Compound, Space group, Method, Remark, Result
In3S4, C2/m, r²SCAN, -, intrinsic resistivity at 300 K 79 μΩ·cm
In2Y6N, Fm-3m, r²SCAN, the magnetic order is undecided, net magnetic moment μ 0.1 μB per atom